At the r2SCAN meta-GGA level, Sr on Hf's site next to interstitial H in monoclinic HfO2 (P21/c) (net spin 1 μB at charge 0 and 0 μB at charge -1) (remark: one charge is never the lowest (negative U); such barriers missed their lab check, and real ones can be far lower) shows an electron capture barrier Eb (classical, CCD, initial charge state q = 0) of 1.11 eV.
At the DD-r²SCAN level, the zinc-hydrogen pair (Zn_Si–H_i) in c-elemental silicon (M_tot = 1 μ_B at q = 0, M_tot = 0 μ_B at q = -1) (remark: the carrier changes its orbital on the way; from an extrapolated curve; such barriers missed their lab check, and real ones can be far lower) shows an electron capture barrier Eb (classical, CCD, initial charge state q = 0) of 0.86 eV, an activation barrier for capture of an electron at charge 0, Marcus model of 1.27 eV and a nonradiative hole capture barrier in the Marcus approximation, charge state -1 before capture of 0.04 eV.
According to HSE06 hybrid DFT, the aluminum-vacancy pair (Al_Zn–Vac_O) in monoclinic indium gallium zinc oxide (InGaZnO4) (P2/m, monoclinic) (cations ordered, O site, first shell of 2 Ga + 2 Zn with mean distance 2.03 Å, m_tot = 1 μB at q = +2 and 0 μB at q = +1, metastable (not lowest-energy) state at q = +2) (remark: one charge is never the lowest (negative U); the pair isn't bound at some charges; from an extrapolated curve; such barriers missed their lab check, and real ones can be far lower) has an electron capture barrier Eb (classical, CCD, initial charge state q = +2) of 0.02 eV.
At the HISS level, an oxygen interstitial (O_i) in 4H-carborundum (P6_3mc, hexagonal) (N↑ − N↓ equivalent to 1 μB at q = -1 and 0 μB at q = -2, higher-lying local minimum at q = -1) (remark: one charge is never the lowest (negative U); such barriers missed their lab check, and real ones can be far lower) shows an electron capture barrier Eb (classical, CCD, initial charge state q = -1) of 0.04 eV.
At the HISS level, substitutional tin on the silicon site (Sn_Si) in low quartz (silicon(IV) oxide) (M_tot = 0 μ_B at q = 0, M_tot = 1 μ_B at q = -1) (remark: the same atoms are lower as another defect; one vibration describes it poorly; such barriers missed their lab check, and real ones can be far lower) shows an electron capture barrier Eb (classical, CCD, initial charge state q = 0) of 0.00 eV and an activation barrier for capture of an electron at charge 0, Marcus model of 0.00 eV.
According to DD-r²SCAN, Ge on Si's site next to a vacancy of N in beta-Si3N4 (P63/m) (on the N site with 3 Si neighbours at a mean 1.74 Å, net spin 0 μB at charge +1 and 1 μB at charge 0, in a metastable form at charge 0) (remark: from an extrapolated curve; such barriers missed their lab check, and real ones can be far lower) has an electron capture barrier Eb (classical, CCD, initial charge state q = +1) of 1.55 eV.
According to HISS, substitutional germanium on the nitrogen site (Ge_N) in hexagonal gallium mononitride (N↑ − N↓ equivalent to 0 μB at q = +5 and 1 μB at q = +4, higher-lying local minimum at q = +4) (remark: it has rearranged away from the named sites; the same atoms are lower as another defect; one charge is never the lowest (negative U); an unsure charge correction; the carrier changes its orbital on the way; from an extrapolated curve; such barriers missed their lab check, and real ones can be far lower) has an electron capture barrier Eb (classical, CCD, initial charge state q = +5) of 0.26 eV.